Simulation summary

At the DFT (r2SCAN) level, tantalum heminitride (Ta2N) (space group P-31m) (treated as non-magnetic) shows a calculated electronic band gap of 0.00 eV. Experiment gives Ta2N (hexagonal, P63/mmc) a band gap of 0 eV (metallic, no gap).
According to r2SCAN+U+rVV10, FeCsI3 (space group C2/c) has a crystal density of 4.90 g/cc and a formation energy with respect to competing phases of -9 meV per atom.
At the DFT (r2SCAN) level, MoCaSrTe4 (space group P2/m) shows a formation energy with respect to competing phases of 55 meV per atom and an E_coh of 3.86 eV per atom.
At the DFT (r2SCAN) level, TiMgN2 (space group R-3m) shows a relative energy of the chalcopyrite phase of 123 meV per atom.
According to DFT (r2SCAN), Mg2ZrAu (space group P-3m1) has a formation enthalpy of -0.27 eV per atom.
At the DFT (r2SCAN) level, Sr2O4 (space group C2/m) shows a maximum local magnetic moment of 0.49 μ_B, a J_s of 0.00 T and an energy gain of the FM state over the most stable alternative spin configuration of -12 meV per magnetic atom.
According to DFT (r2SCAN), a (210) slab of CuMgAs (space group Pnma) has a surface energy per unit area of 0.65 J/m².
According to DFT (r2SCAN), ZnRh2O5 (space group Cc) (remark: the magnetic order is undecided) has a maximum local magnetic moment of 0.48 μ_B, a J_s of 0.28 T, an absolute spin polarisation at the Fermi level of 74 % and an energy gain of the FM state over the most stable alternative spin configuration of 1 meV per magnetic atom.
According to G₀W₀@r2SCAN, B28C3 (space group P1) (start: r²SCAN) has a lowest direct r2SCAN+G0W0 bandgap of 2.38 eV and a r2SCAN-based G0W0 direct–fundamental gap difference of 0.00 eV.
According to DFT (r2SCAN), BaMn2OSe2 (space group P4/mmm) has a calculated electronic band gap of 0.62 eV.
At the DFT (r2SCAN) level, Sr2CoSe4 (space group P21/c) shows a formation enthalpy of -1.39 eV per atom.
According to r2SCAN+rVV10, WSb2F (space group Pmmn) has a total magnetic moment per atom of 0.00 Bohr magnetons per atom.